Calculated properties

Crystal; Symmetry; Case; Theory; Remark; Result
CaHfSb2; R3m; on the lattice of CaTiSb2; r2SCAN meta-GGA; without LO-TO splitting; highest Γ-point phonon frequency 217 cm^-1
CaBiSbTiO6; R3; -; r2SCAN meta-GGA; -; formation enthalpy -2.27 eV per atom
TiPt2Se3Te3; #156; with the lattice vectors of HfPt2Se3Te3; HSE12+SOC; -; calculated band gap E_g 0.00 eV
ordered Sn0.5Ge0.5O2; #30; -; LAK; -; calculated band gap E_g 2.49 eV
Sc3Co6In2Ga; #12; -; r²SCAN+rVV10; -; N(E) within ~0.4 eV of E_F 0.404 states/eV per atom
ordered ZrSi0.75Ge0.25Te0.5Se0.5; #42; -; GGA-PBEsol; -; "speed of sound (shear waves, polycrystal) 3.177 km/s; Θ_D (elastic) 387.6 K"
Cd4Pd2GaAl; P-6m2; on the lattice of Mg4Pd2GaAl; r²SCAN-L; -; calculated band gap E_g 0.00 eV
Sc2ZrPdPt2; C2/c; +2% biaxial strain in the (001) plane; SevenNet-0 (machine-learned potential); -; softest optical mode frequency at q = 0 (negative if unstable) -46.20 cm^-1
BeCd3Se2Te2; #35; -; GGA-PBEsol; -; softest optical mode frequency at q = 0 (negative if unstable) 35.53 cm^-1
BaRu; P63/mmc; -; GGA-PBEsol; -; out-of-plane (c-axis) ρλ product 4.571 10⁻¹⁶ Ω m²
PtTe; #160; -; HSE06 hybrid DFT; -; softest optical mode frequency at q = 0 (negative if unstable) 78.08 cm^-1
Ca2Co3Cu; #166; -; WC; -; magnetization M 0.58 μ_B/atom